DFT-PBEsol predicts that the band of the rock of CH3 bonded to Si (the highest in wavenumber of 3 such; 3 modes per cell) at the reacting site before the step O-SiMe3* + SiCl4 → O-SiCl3* + SiMe3Cl (earlier: SiMe3(NMe2) binds at O-H and loses NMe2 as HNMe2) on α-cristobalite SiO$_2$(101) surface with 4.9 single silanol groups per nm² (1.6 nm² cell) (remark: not checked against measurements) has an IR intensity per cell with the field normal to the surface of 40 km/mol.